When the second transition state in the aqueous cleavage of the Si-H bond of SiH(GeH3)2-H (a cluster model of SiGe) by HF2⁻ with NH4⁺ (3 further explicit waters, etchant at 1 mol/L, its parts already together, associative path; at this point: Si-H breaks and H transfer) is calculated with ωB97M-V/SMD//B3LYP-D4, the Wiberg index of the scissile Si–H bond to the leaving group is 0.35, the IAO charge on the central Si atom is 0.65 e and the IAO charge on the leaving H is -0.27 e.

When the first transition state in the aqueous cleavage of the Si-H bond of SiH(GeH3)2-H (a cluster model of SiGe) by OH⁻ with N(CH3)4⁺ (3 further explicit waters, etchant at 1 mol/L, its parts already together, associative path; at this point: Si-O forms) is calculated with ωB97M-V/SMD//B3LYP-D4, the Wiberg index of the scissile Si–H bond to the leaving group is 0.94, the IAO charge on the central Si atom is 0.35 e, the IAO charge on the leaving H is -0.14 e and the Si-O WBO (bond being formed) is 0.16.

We ran ωB97M-V/SMD//B3LYP-D4 on the first transition state in the aqueous oxidation of the Si-H bond of Si(SiH3)2(OH)-H (a cluster model of silicon) by H2O2 with F⁻ (3 further explicit waters, etchant at 1 mol/L, its parts already together, multistep oxidation; at this point: Si-O forms and H transfer) and found that its Wiberg index of the scissile Si–H bond to the leaving group is 0.91, its IAO charge on the central Si atom is 0.69 e, its IAO charge on the leaving H is -0.16 e and its Si-O WBO (bond being formed) is 0.29.

We ran ωB97M-V/SMD//B3LYP-D4 on the intermediate in the aqueous oxidation of the Si-H bond of Si(SiH3)(OH)2-H (a cluster model of silicon) by H2O2 with NH3 (3 further explicit waters, etchant at 1 mol/L, its parts already together, multistep oxidation; at this point: adduct) and found that its Wiberg index of the scissile Si–H bond to the leaving group is 0.82, its IAO charge on the central Si atom is 1.22 e and its IAO charge on the leaving H is -0.22 e.

We ran ωB97M-V/SMD//B3LYP-D4 on the transition state in the aqueous cleavage of the Si-H bond of SiH2(SiH3)-H (a cluster model of silicon) by water (helped by H3PO4) (3 further explicit waters, etchant at 1 mol/L, direct path with no adduct; at this point: Si-O forms, Si-H breaks and 3 H transfers) and found that its Wiberg index of the scissile Si–H bond to the leaving group is 0.39, its IAO charge on the central Si atom is 0.63 e, its IAO charge on the leaving H is -0.21 e and its Si-O WBO (bond being formed) is 0.37.

When the first intermediate in the aqueous cleavage of the Si-H bond of SiF3-H by OH⁻ with N(CH3)4⁺ (3 further explicit waters, etchant at 1 mol/L, its parts already together, associative path; at this point: adduct) is calculated with ωB97M-V/SMD//B3LYP-D4, the Wiberg index of the scissile Si–H bond to the leaving group is 0.82, the IAO charge on the central Si atom is 1.75 e, the IAO charge on the leaving H is -0.26 e and the Wiberg bond order (WBO) of the new silicon–oxygen bond is 0.70.

We ran ωB97M-V/SMD//B3LYP-D4 on the intermediate in the aqueous cleavage of the Si-H bond of SiH(SiH3)(OH)-H (a cluster model of silicon) by F⁻ (3 further explicit waters, etchant at 1 mol/L, associative path; at this point: adduct) and found that its Wiberg index of the scissile Si–H bond to the leaving group is 0.90, its IAO charge on the central Si atom is 0.91 e, its IAO charge on the leaving H is -0.20 e and its Wiberg bond order (WBO) of the new silicon–fluorine bond is 0.34.

We ran ωB97M-V/SMD//B3LYP-D4 on the intermediate in the aqueous oxidation of the Si-H bond of Si(OH)3-H by ClO⁻ (3 further explicit waters, etchant at 1 mol/L, multistep oxidation; at this point: adduct) and found that its Wiberg index of the scissile Si–H bond to the leaving group is 0.77, its IAO charge on the central Si atom is 1.62 e and its IAO charge on the leaving H is -0.25 e.

We ran ωB97M-V/SMD//B3LYP-D4 on the second intermediate in the aqueous oxidation of the Si-H bond of SiF3-H by H2O2 with NH3 (3 further explicit waters, etchant at 1 mol/L, its parts already together, multistep oxidation; at this point: adduct) and found that its Wiberg index of the scissile Si–H bond to the leaving group is 0.77, its IAO charge on the central Si atom is 1.70 e and its IAO charge on the leaving H is -0.29 e.

We ran ωB97M-V/SMD//B3LYP-D4 on the first transition state in the aqueous cleavage of the Si-H bond of SiH(GeH3)(OH)-H (a cluster model of SiGe) by HF2⁻ (3 further explicit waters, etchant at 1 mol/L, associative path; at this point: Si-F forms) and found that its Wiberg index of the scissile Si–H bond to the leaving group is 0.90, its IAO charge on the central Si atom is 0.92 e, its IAO charge on the leaving H is -0.17 e and its Si-F WBO (bond being formed) is 0.15.

We ran ωB97M-V/SMD//B3LYP-D4 on the third transition state in the aqueous oxidation of the Si-H bond of SiH(OH)2-H by peracetic acid (3 further explicit waters, etchant at 1 mol/L, multistep oxidation; at this point: H-O forms, Si-H breaks and O-O breaks) and found that its Wiberg index of the scissile Si–H bond to the leaving group is 0.59, its IAO charge on the central Si atom is 1.43 e and its IAO charge on the leaving H is -0.21 e.

We ran ωB97M-V/SMD//B3LYP-D4 on the intermediate in the aqueous cleavage of the Si-H bond of SiH(GeH3)(OH)-H (a cluster model of SiGe) by water (3 further explicit waters, in pure water, associative path; at this point: adduct) and found that its Wiberg index of the scissile Si–H bond to the leaving group is 0.85, its IAO charge on the central Si atom is 1.12 e and its IAO charge on the leaving H is -0.21 e.